[GGA-PBEsol] orthorhombic titanium disilicide (TiSi₂) (Fddd, orthorhombic), Ta randomly substituted for Ti, 36% of Ti sites, equivalent to 11.9 per 100 total lattice sites: root-mean-square displacement of atoms from their ideal lattice positions = 0.03 angstrom, largest principal strain against the perfect crystal at equal volume, in any cell, uncertain by up to 2 points = 0.2 %
[GGA-PBEsol] tetragonal copper dialuminide (CuAl₂) (I4/mcm, tetragonal), Cl randomly substituted for Al, 18% of Al sites, equivalent to 11.9 per 100 total lattice sites (remark: the lattice partly rebuilt itself on relaxing; a cell changed shape, which a film might not allow): root-mean-square displacement of atoms from their ideal lattice positions = 0.70 angstrom, largest principal strain against the perfect crystal at equal volume, in any cell, uncertain by up to 2 points = 3.6 %